Computed values

rev-vdW-DF2 gives monoclinic HfVSe3Te (Pm) (remark: doubtful: the cell isn't fully relaxed) a DOS within ~0.4 eV of EF of 0.545 states/eV per atom, a spin polarization ratio near the Fermi energy of 55.66 % and a highest spin magnetic moment among all atomic sites of 1.285 Bohr magnetons.
r2SCAN+D3(BJ) gives Ti-site Nb in tetragonal titanium tungsten platinum silicide (TiWPt2Si4) (P4/mmm) (1 out of 4) a DOS within ~0.4 eV of EF of 0.441 states/eV per atom.
DFT-r2SCAN gives a neutral Ge-site vacancy in orthorhombic Si4C3Ge (Amm2) (32-atom supercell) a DOS within ~0.4 eV of EF of 0.103 states/eV per atom.
r2SCAN+SOC predicts that Mo2GaC MAX phase (P6_3/mmc) has a DOS within ~0.4 eV of EF of 0.549 states/eV per atom.
DFT-r2SCAN predicts that tetragonal RhHg2 intermetallic (P4/mmm) has a DOS within ~0.4 eV of EF of 0.383 states/eV per atom.
DFT-r2SCAN predicts that Pd-site Zn (site 1 of 2) in D022 TaPd3 (I4/mmm) (1 out of 27) has a DOS within ~0.4 eV of EF of 0.379 states/eV per atom.
r2SCAN+D3(BJ) gives a neutral Se vacancy (site 2 of 5) in HfPt4Se10 (P-3m1) (45-atom cell) a DOS within ~0.4 eV of EF of 0.199 states/eV per atom.
DFT-PBEsol predicts that monoclinic Co7NiSiGe3 (Pm) has a DOS within ~0.4 eV of EF of 1.012 states/eV per atom, a spin polarization ratio near the Fermi energy of -14.28 % and a highest spin magnetic moment among all atomic sites of 0.487 Bohr magnetons.
HSE12s predicts that a neutral Ni-on-Si antisite (9-fold site) in Hf2ZrNi4Si4 (C2/m) (33-atom cell) has a DOS within ~0.4 eV of EF of 0.367 states/eV per atom.
HISS gives tetragonal BaZnIn3 intermetallic (I4mm) a DOS within ~0.4 eV of EF of 0.279 states/eV per atom.
WC predicts that Ni-site Al in tetragonal nickel disilicide (I4/mmm) ((001)-oriented, in-plane biaxial strain of -0.75%, 1 of 8 sites doped) has a DOS within ~0.4 eV of EF of 0.307 states/eV per atom.
rev-vdW-DF2 gives monoclinic palladium indium fluoride (PdInF6) (C2/m) (remark: doubtful: a missing or small moment may come from starting with too little spin, or none) a DOS within ~0.4 eV of EF of 0.409 states/eV per atom.
r2SCAN+D3(BJ) predicts that Ti-site Nb in monoclinic titanium diselenide (C2/m) (1 out of 12) has a DOS within ~0.4 eV of EF of 0.344 states/eV per atom.
HISS gives a neutral Al-on-Cu antisite in Pt3AgCu2Al2 (Pmmm) (32-atom cell) a DOS within ~0.4 eV of EF of 0.189 states/eV per atom.
HISS predicts that Zr substituting for La in LaIrAl6 (P4/mmm) (1 in 4) has a DOS within ~0.4 eV of EF of 0.251 states/eV per atom.
DFT-PBEsol predicts that Pd substituting for Ni in Fe6Co3PtNi2 (P4/mmm) (25% Pd) has a DOS within ~0.4 eV of EF of 0.956 states/eV per atom, a spin polarization ratio near the Fermi energy of -52.12 %, a total spin magnetic moment of the cell of 45.07 Bohr magnetons and a highest spin magnetic moment among all atomic sites of 2.779 Bohr magnetons.